Calculated properties

r2SCAN meta-GGA gives a Ga atom (bonded to 4 O; 3.47 Å from the defect) at an O vacancy holding one H (charge +1; as H on metal; the missing O was bonded to 3 In; nearest metals In at 1.9 Å, In at 2.2 Å, In at 2.3 Å, Ga at 2.9 Å and Ga at 3.5 Å) in InGaZnO4 quenched into the amorphous state at 3 K ps⁻¹ (remark: such values missed their lab check; a learned potential made the glass) a C_Q(⁷¹Ga) of 11.0 MHz and an asymmetry ηQ of the quadrupole coupling tensor of 0.47.
r2SCAN meta-GGA predicts that a Ga atom (bonded to 4 O; 3.52 Å from the defect) at interstitial H (charge -1; as a hydroxyl; nearest metals Zn at 2.5 Å, In at 2.7 Å, Ga at 2.8 Å, In at 2.8 Å and In at 3.0 Å) in amorphous indium gallium zinc oxide with an atomic ratio of In:Ga:Zn = 1:3:2 (remark: such values missed their lab check; a learned potential made the glass; metals trap two of the electrons, and in HSE06 such forms are almost never as stable as charge +1; includes a lasting rearrangement of the glass) has a C_Q(⁷¹Ga) of -11.0 MHz and an asymmetry ηQ of the quadrupole coupling tensor of 0.35.
LAK on r2SCAN geometries gives a Ga atom (bonded to 6 O; 3.57 Å from the defect) at interstitial H (charge -1; as a hydroxyl; nearest metals Ga at 2.5 Å, Ga at 2.5 Å, Ga at 2.6 Å, Ga at 2.7 Å and Ga at 2.7 Å) in amorphous Ga2O3 (remark: such values missed their lab check; a learned potential made the glass; metals trap two of the electrons, and in HSE06 such forms are almost never as stable as charge +1; includes a lasting rearrangement of the glass) a C_Q(⁷¹Ga) of -7.4 MHz.
r2SCAN meta-GGA predicts that a Ga atom (bonded to 5 O and 1 H; to 5 O without the defect; 1.97 Å from the defect) at interstitial H (charge -1; as H on metal; nearest metals Ga at 1.7 Å, Ga at 2.0 Å, Ga at 2.5 Å, Zn at 2.9 Å and Ga at 3.1 Å) in a-GaZnO (Ga:Zn = 5:1) (remark: such values missed their lab check; a learned potential made the glass; usually not the lowest form at this charge) has a C_Q(⁷¹Ga) of 12.8 MHz and an asymmetry ηQ of the quadrupole coupling tensor of 0.39.
r2SCAN meta-GGA gives a Ga atom (bonded to 5 O at 1.90 to 2.01 Å) in amorphous indium gallium zinc oxide with an atomic ratio of In:Ga:Zn = 1:2:1 (undefected host, quenched structure no. 1) (remark: such values missed their lab check; a learned potential made the glass) a C_Q(⁷¹Ga) of 14.3 MHz and an asymmetry ηQ of the quadrupole coupling tensor of 0.51.
LAK on r2SCAN geometries predicts that a Ga atom (with a share of the trapped electrons; neighbours O at 1.84, 1.86 and 1.89 Å; nearest metal Ga at 2.74 Å; 1.43 Å from the defect) at an O vacancy (charge 0; the missing O was bonded to 2 Ga and 2 Zn; nearest metals Ga at 1.4 Å, Ga at 1.6 Å, Zn at 2.1 Å, Zn at 2.5 Å and Zn at 3.3 Å) in amorphous indium gallium zinc oxide with an atomic ratio of In:Ga:Zn = 1:3:6 (remark: such values missed their lab check; a learned potential made the glass) has a C_Q(⁷¹Ga) of 5.3 MHz and an asymmetry ηQ of the quadrupole coupling tensor of 0.86.
LAK on r2SCAN geometries predicts that a Ga atom (bonded to 4 O; 3.90 Å from the defect) at interstitial H (charge -1; as H on metal; nearest metals Zn at 1.6 Å, Zn at 1.7 Å, In at 2.6 Å, Ga at 2.9 Å and Zn at 3.2 Å) in amorphous indium gallium zinc oxide with an atomic ratio of In:Ga:Zn = 2:1:1 (remark: such values missed their lab check; a learned potential made the glass; usually not the lowest form at this charge; includes a lasting rearrangement of the glass) has a C_Q(⁷¹Ga) of -8.6 MHz.
LAK on r2SCAN geometries gives a Ga atom (neighbours O at 1.86, 1.86, 1.90, 1.91 and 2.13 Å; nearest metal In at 2.99 Å; 3.01 Å from the defect) at an O vacancy (charge +2; the missing O was bonded to 1 In and 2 Ga; nearest metals Ga at 1.7 Å, Ga at 1.8 Å, In at 2.1 Å, Ga at 3.0 Å and Ga at 3.2 Å) in a-InGaO (In:Ga = 1:1) (remark: such values missed their lab check; a learned potential made the glass) a C_Q(⁷¹Ga) of 7.9 MHz and an asymmetry ηQ of the quadrupole coupling tensor of 0.78.
LAK on r2SCAN geometries gives a Ga atom (bonded to 5 O at 1.86 to 2.03 Å) in a-InGaO (In:Ga = 1:2) (undefected host, quenched structure no. 2) (remark: such values missed their lab check; a learned potential made the glass) a C_Q(⁷¹Ga) of -8.0 MHz.
r2SCAN meta-GGA predicts that a Ga atom (neighbours O at 1.85, 1.88, 1.91 and 2.01 Å; H at 1.63 Å; nearest metal In at 2.98 Å; 1.63 Å from the defect) at interstitial H (charge -1; as H on metal; nearest metals Ga at 1.6 Å, In at 1.9 Å, Ga at 2.7 Å, Zn at 3.1 Å and Ga at 3.2 Å) in amorphous indium gallium zinc oxide with an atomic ratio of In:Ga:Zn = 2:2:1 (remark: such values missed their lab check; a learned potential made the glass; usually not the lowest form at this charge) has a C_Q(⁷¹Ga) of -16.9 MHz and an asymmetry ηQ of the quadrupole coupling tensor of 0.09.
r2SCAN meta-GGA predicts that a Ga atom (bonded to 4 O at 1.83 to 1.95 Å) in a-InGaO (In:Ga = 1:5) (undefected host, quenched structure no. 2) (remark: such values missed their lab check; a learned potential made the glass) has a C_Q(⁷¹Ga) of 21.8 MHz and an asymmetry ηQ of the quadrupole coupling tensor of 0.62.
HSE06 on r2SCAN geometries predicts that a Ga atom (bonded to 4 O; 3.48 Å from the defect) at interstitial H (charge +1; as a hydroxyl; nearest metals Zn at 2.3 Å, Zn at 2.5 Å, Ga at 2.5 Å, In at 2.9 Å and Ga at 3.0 Å) in amorphous In-Ga-Zn oxide (In:Ga:Zn = 1:1:2) (remark: such values missed their lab check; a learned potential made the glass) has a C_Q(⁷¹Ga) of 16.3 MHz.